Q: What does r2SCAN+U+rVV10 give for BiTiSiO$_5$ [P$\bar{1}$, #2]?
A: The formation enthalpy is -2.61 eV atom⁻¹.

Q: What does PBEsol+DMFT at 600 K with a fixed double counting give for the Co-Pd compound Co$_3$Pd$_5$ [P4/nmm, #129]?
A: The relative DMFT spectral weight of the magnetic ions at the poorer gap edge (taken as 0 for no gap or a gap set by a wide band) is 0.00 % and the mean persistent Co moment (DMFT) is 1.70 μ_B.

Q: What does r2SCAN+U+rVV10 give for lanthanum vanadium fluoride (LaVF$_7$) [Pmmn, #59]?
A: The formation enthalpy is -3.65 eV atom⁻¹.

Task: estimate the r²SCAN result for PdSi6 [Cmcm].
Answer: formation enthalpy 0.06 eV atom⁻¹

Task: estimate the HSE result for indium osmium oxide (InOsO$_4$) [I4$_1$md, #109].
Answer: magnetization M 0.00 μ_B/atom

Task: estimate the r2SCAN+rVV10 result for SnMo$_3$SiN$_5$ [P2/m, #10].
Answer: formation enthalpy -0.70 eV atom⁻¹

Task: estimate the r²SCAN result for iron vanadium oxide (Fe$_{13}$V$_8$O$_{32}$) [C2/m, #12].
Answer: density 4.77 g/cm^3, decomposition energy (negative if stable) 27 meV atom⁻¹, energy of cohesion 5.62 eV atom⁻¹ and N(E$_F$) 0.29 per eV per atom

Q: What does r²SCAN give for a (211)-oriented surface of niobium bismuth antimonide (Nb$_6$BiSb) [F4$_1$32, #210]?
A: The vacuum work function is 3.79 eV.

Task: estimate the r2SCAN+U+rVV10 result for NiSn2O5 [Pmn21].
Answer: calculated band-gap energy 0.67 eV

Q: What does r2SCAN+rVV10 give for calcium tin sulfide (Ca$_2$SnS$_4$) [I$\bar{4}$, #82]?
A: The magnetization M is 0.00 μ_B/atom.

Q: What does r2SCAN+rVV10 give for SbAsSe$_4$ [C2, #5]?
A: The magnetization M is 0.00 μ_B/atom.

Q: What does a learned potential, on a structure that the potential relaxed and DFT didn't give for LiSr$_4$CuNi$_2$N$_4$ [Cmmm, #65]?
A: The volume after relaxation with a machine-learning interatomic potential instead of DFT is 17.30 Å³/atom, the ΔE$_f$ with both energy and relaxation from an ML potential instead of DFT is -0.526 eV atom⁻¹ and the MLIP energy above competing phases (MLIP-relaxed structure, no DFT relaxation) is 42 meV atom⁻¹.

Task: estimate the r2SCAN+U result for Co2VO5 [C2/m].
Answer: formation enthalpy -1.68 eV atom⁻¹

Task: estimate the r²SCAN result for the V-Cr-Cu compound VCr$_2$Cu [P4/nmm, #129].
Answer: density 7.24 g/cm^3, decomposition energy (negative if stable) 31 meV atom⁻¹, energy of cohesion 3.85 eV atom⁻¹ and N(E$_F$) 0.54 per eV per atom

Q: What does r²SCAN give for Ca2SiO4 [P-42m]?
A: The G-modulus is 11 GPa and the elastic modulus (E) is 32 GPa.
In the lab, Ca2SiO4 (phase not stated) shows a Young's modulus of 140 GPa.

Q: What does r²SCAN give for chromium iridium oxide (Cr$_2$IrO$_6$) [P4$_2$/mnm, #136]?
A: The B$_0$ is 256 GPa.